Calculated properties

the gas-phase dissociative ionization e⁻ + MoO2HCl → MoO2H⁺ (rearranged) + Cl + 2 e⁻ was studied in CCSD(T)//ωB97X-D3(BJ) (remark: not checked against measurements; some of this molecule's thresholds have a large triples correction), where its thermodynamic threshold (T = 0 K) equals 12.68 eV.
the gas-phase dissociative ionization e⁻ + Ti(vinyl)Cl3 → Ti(vinyl)Cl2 + Cl⁺ + 2 e⁻ was studied in B2GP-PLYP-D3(BJ)//ωB97X-D3(BJ) (remark: not checked against measurements), where its thermodynamic threshold (T = 0 K) equals 17.06 eV.
the gas-phase dissociative electron attachment e⁻ + ScCl2(NHMe) → ScCl(NHMe)⁻ + Cl was studied in CCSD(T)//ωB97X-D3(BJ) (remark: not checked against measurements), where its thermodynamic threshold (T = 0 K) equals 4.25 eV.
Within r2SCAN-D4//ωB97X-D3(BJ), the gas-phase dissociative ionization e⁻ + TiCl(OMe) → Ti(OMe) + Cl⁺ + 2 e⁻ (remark: not checked against measurements; a ground state's spin is unsure) is found to have a thermodynamic threshold (T = 0 K) of 18.33 eV.
Within r2SCAN-D4//ωB97X-D3(BJ), the PHF + F⁻ channel of DEA to gaseous PHF2 (remark: not checked against measurements) is found to have a thermodynamic threshold (T = 0 K) of 1.80 eV.
the electron-induced fragmentation of gas-phase IrO into O⁺, a neutral iridium atom and 2 outgoing electrons was studied in ωB97M-V//ωB97X-D3(BJ) (remark: not checked against measurements; includes a large, rough spin-orbit shift; a ground state's spin is unsure), where its thermodynamic threshold (T = 0 K) equals 18.33 eV.
Within B2GP-PLYP-D3(BJ)//ωB97X-D3(BJ), the gas-phase dissociative ionization e⁻ + Ru(dmbd)(CO)2 → Ru(CO)2 + dmbd⁺ + 2 e⁻ (dmbd: 2,3-dimethylbutadiene) (remark: not checked against measurements) is found to have a thermodynamic threshold (T = 0 K) of 11.37 eV.
Within r2SCAN-D4//ωB97X-D3(BJ), the reaction TiOBr2(g) + e⁻ → TiOBr⁺(g) + Br⁻(g) + e⁻ (remark: not checked against measurements) is found to have a thermodynamic threshold (T = 0 K) of 8.55 eV.
the electron-induced cleavage of a free FeI(CO)2 molecule into neutral FeI(CO), the CO⁺ fragment ion and 2 outgoing electrons was studied in r2SCAN-D4//ωB97X-D3(BJ) (remark: not checked against measurements), where its thermodynamic threshold (T = 0 K) equals 14.91 eV.
Within B2GP-PLYP-D3(BJ)//ωB97X-D3(BJ), e + SnCl3(OAc) → Cl + SnCl2(OAc)+ + 2e (dissociative ionization, gas phase) (remark: not checked against measurements) is found to have a thermodynamic threshold (T = 0 K) of 11.10 eV.
Within CCSD(T)//ωB97X-D3(BJ), the gas-phase ion-pair formation e⁻ + mmp → CH3OCH2C(O)CH3⁺ + CH3⁻ + e⁻ (parent molecule: 1-methoxy-2-methyl-2-propoxyl radical) (remark: not checked against measurements) is found to have a thermodynamic threshold (T = 0 K) of 9.21 eV.
Within B2GP-PLYP-D3(BJ)//ωB97X-D3(BJ), the gas-phase dissociative ionization e⁻ + tBu-dad → (CH3)3CNCHCNC(CH3)3 + H⁺ + 2 e⁻ (parent molecule: 1,4-di-tert-butyl-1,4-diazabutadiene) (remark: this method's mean absolute error is over its lab check's limit) is found to have a thermodynamic threshold (T = 0 K) of 17.56 eV.
Within PBE0-D3(BJ)//ωB97X-D3(BJ), the gas-phase dissociative electron attachment e⁻ + TiF(NH2) → TiF + NH2⁻ (remark: not checked against measurements) is found to have a thermodynamic threshold (T = 0 K) of 3.37 eV.
the gas-phase dissociative electron attachment e⁻ + SbO(OH)2 → Sb(OH)2 + O⁻ was studied in ωB97M-V//ωB97X-D3(BJ) (remark: not checked against measurements), where its thermodynamic threshold (T = 0 K) equals 1.77 eV.
Within B2GP-PLYP-D3(BJ)//ωB97X-D3(BJ), the gas-phase dissociative ionization e⁻ + MePO3H2 → CH2P(O)(OH)2⁺ (rearranged) + H + 2 e⁻ (parent molecule: methylphosphonic acid) (remark: not checked against measurements) is found to have a thermodynamic threshold (T = 0 K) of 12.58 eV.
Within CCSD(T)//ωB97X-D3(BJ), the gas-phase ion-pair formation e⁻ + Sc(SiH3)3 → Sc(SiH3)2⁺ (rearranged) + SiH3⁻ + e⁻ (remark: not checked against measurements) is found to have a thermodynamic threshold (T = 0 K) of 7.43 eV.
the gas-phase dissociative ionization e⁻ + CF3CO → CF2CO + F⁺ + 2 e⁻ (parent molecule: trifluoroacetyl radical) was studied in ωB97M-V//ωB97X-D3(BJ) (remark: not checked against measurements), where its thermodynamic threshold (T = 0 K) equals 21.26 eV.
the B(OH)2 + Cl⁻ channel of DEA to gaseous BCl(OH)2 was studied in B2GP-PLYP-D3(BJ)//ωB97X-D3(BJ) (remark: not checked against measurements), where its thermodynamic threshold (T = 0 K) equals 1.62 eV.
Within CCSD(T)//ωB97X-D3(BJ), the Cl-loss channel forming MoOCl⁻ in DEA to gaseous MoOCl2 (remark: not checked against measurements; some of this molecule's thresholds have a large triples correction; a ground state's spin is unsure) is found to have a thermodynamic threshold (T = 0 K) of 2.84 eV.
Within B2GP-PLYP-D3(BJ)//ωB97X-D3(BJ), the gas-phase dissociative electron attachment e⁻ + Sb(SiMe3)2 → Sb(SiMe3) + SiMe3⁻ (remark: not checked against measurements) is found to have a thermodynamic threshold (T = 0 K) of 1.77 eV.
Within r2SCAN-D4//ωB97X-D3(BJ), neutral loss of H2O on electron ionization of gaseous ZrF4(OH2) (products: ZrF4⁺ + H2O + 2 e⁻) (remark: not checked against measurements) is found to have a thermodynamic threshold (T = 0 K) of 14.16 eV.
Within ωB97M-V//ωB97X-D3(BJ), the gas-phase dissociative ionization e⁻ + Ir(EtCp)(C2H4) → Ir(C2H4)⁺ + EtCp + 2 e⁻ (remark: not checked against measurements) is found to have a thermodynamic threshold (T = 0 K) of 11.39 eV.
the gas-phase ion-pair formation e⁻ + Ir(EtCp) → Ir⁻ + EtCp⁺ + e⁻ was studied in r2SCAN-D4//ωB97X-D3(BJ) (remark: not checked against measurements; a ground state's spin is unsure), where its thermodynamic threshold (T = 0 K) equals 9.24 eV.
Within PBE0-D3(BJ)//ωB97X-D3(BJ), the ionizing collision of an electron with a free AlOI molecule producing AlO + I⁺ + 2e (remark: not checked against measurements) is found to have a thermodynamic threshold (T = 0 K) of 13.30 eV.
the gas-phase dissociative ionization e⁻ + NiCl2(py) → NiCl(py) + Cl⁺ + 2 e⁻ (py: pyridine) was studied in ωB97M-V//ωB97X-D3(BJ) (remark: not checked against measurements; an electronic state is unsure), where its thermodynamic threshold (T = 0 K) equals 16.32 eV.
the gas-phase dissociative electron attachment e⁻ + In(CH2SiMe3)Cl2 → In(CH2SiMe3)Cl + Cl⁻ was studied in PBE0-D3(BJ)//ωB97X-D3(BJ) (remark: not checked against measurements), where its thermodynamic threshold (T = 0 K) equals 0.33 eV.
the gas-phase dissociative electron attachment e⁻ + WCp2H2 → WCpH2⁻ + Cp was studied in B2GP-PLYP-D3(BJ)//ωB97X-D3(BJ) (remark: not checked against measurements), where its thermodynamic threshold (T = 0 K) equals 4.99 eV.
ion-pair production in the gas phase (e + TaF5(C2H4) → C2H4⁺ + TaF5⁻ + e) was studied in r2SCAN-D4//ωB97X-D3(BJ) (remark: not checked against measurements), where its thermodynamic threshold (T = 0 K) equals 9.57 eV.
the gas-phase dissociative electron attachment e⁻ + C5F12 → n-C4F9⁻ + CF3 (parent molecule: perfluoropentane) was studied in r2SCAN-D4//ωB97X-D3(BJ) (remark: not checked against measurements), where its thermodynamic threshold (T = 0 K) equals 1.67 eV.
the TaF4 + F⁻ channel of DEA to gaseous TaF5 was studied in B2GP-PLYP-D3(BJ)//ωB97X-D3(BJ) (remark: not checked against measurements), where its thermodynamic threshold (T = 0 K) equals 2.67 eV.
Within ωB97M-V//ωB97X-D3(BJ), the electron-induced heterolysis Al(CF3)2 → Al(CF3)⁺ + CF3⁻ in the gas phase (remark: not checked against measurements) is found to have a thermodynamic threshold (T = 0 K) of 8.31 eV.
the gas-phase dissociative electron attachment e⁻ + HfCl4(NMe3) → HfCl3(NMe3) + Cl⁻ was studied in ωB97M-V//ωB97X-D3(BJ) (remark: not checked against measurements), where its thermodynamic threshold (T = 0 K) equals 1.54 eV.